Simulation summary

HISS + one-dimensional multiphonon theory with HSE06 coupling run on alpha-quartz SiO2, complex of a C substitutional on Si and a Ge substitutional on Si, net spin 1 μB at charge +1 and 0 μB at charge 0 (remark: one vibration describes it poorly; the carrier changes its orbital on the way; from an extrapolated curve; such values missed their lab check badly, and real capture can be far faster) finished: direct multiphonon capture cross-section at 300 K (hole capture at charge 0) = 3.4e-20 cm²
r2SCAN+rVV10//rev-vdW-DF2 run on CO/HfN(100) with mixed Hf/N termination (remark: the same calculation in rev-vdW-DF2 missed its lab check on binding energies) finished: harmonic free energy of adsorption at 10 Pa (200 °C) = -0.18 eV, harmonic free energy of adsorption at 10 Pa (300 °C) = 0.04 eV, harmonic free energy of adsorption at 10 Pa (400 °C) = 0.26 eV
rev-vdW-DF2 run on RuCp2 adsorbed on Al/Ru-terminated RuAl(110) finished: shortest bond from adsorbate C to surface Ru = 2.41 Å, longest Ru-C bond length within the adsorbate = 2.21 Å, longest C-C bond length within the adsorbate = 1.46 Å
RPBE//r2SCAN+rVV10 run on Ge(111) with one Br on each top Ge atom, etch step (*Ge)3GeBr + HF(g) → (*Ge)3GeF + HBr(g) (HF replacing Br), 1.25 nm² cell (remark: not checked against measurements) finished: adsorption energy before reaction (negative if bound) = -0.02 eV, reaction energy (from the separated reactants to the separated products) = 0.18 eV, reaction energy (from the separated reactants to the adsorbed products, before desorption) = 0.15 eV, desorption energy of the gaseous product = 0.02 eV